Simulation summary

Compound; System; Method; Remark; Result
amorphous In-Zn-O with In:Zn = 5:1; "O atom (bonded to 4 In; 3.09 Å from the defect) at interstitial H (charge -1; as a hydroxyl; nearest metals In at 2.7 Å, In at 2.7 Å, In at 2.9 Å, In at 3.3 Å and In at 3.3 Å)"; LAK on r2SCAN geometries; "such values missed their lab check; a learned potential made the glass; metals trap two of the electrons, and in HSE06 such forms are almost never as stable as charge +1; includes a lasting rearrangement of the glass"; ¹⁷O quadrupolar coupling constant C_Q 2.30 MHz
amorphous In-Ga-Zn oxide (In:Ga:Zn = 3:2:1); O atom (bonded to 1 In and 2 Ga at 1.89 to 2.14 Å), defect-free, quenched sample 3; DFT-r2SCAN; "such values missed their lab check; a learned potential made the glass"; "¹⁷O quadrupolar coupling constant C_Q 4.27 MHz; η (EFG) 0.21"
amorphous Ga-Zn oxide (Ga:Zn = 2:1); O atom (bonded to 2 Ga and 1 Zn at 1.82 to 1.94 Å) (the lower in coupling of 2 such), defect-free, quenched sample 3; DFT-r2SCAN; "such values missed their lab check; a learned potential made the glass"; "¹⁷O quadrupolar coupling constant C_Q 3.87 MHz; η (EFG) 0.56"
amorphous In-Zn-O with In:Zn = 2:1; "O atom (bonded to 3 In; 3.31 Å from the defect) at interstitial H (charge -1; as a hydroxyl; nearest metals Zn at 2.4 Å, In at 2.5 Å, Zn at 2.6 Å, In at 2.8 Å and In at 3.1 Å)"; DFT-r2SCAN; "such values missed their lab check; a learned potential made the glass; metals trap two of the electrons, and in HSE06 such forms are almost never as stable as charge +1; includes a lasting rearrangement of the glass"; "¹⁷O quadrupolar coupling constant C_Q 4.32 MHz; η (EFG) 0.33"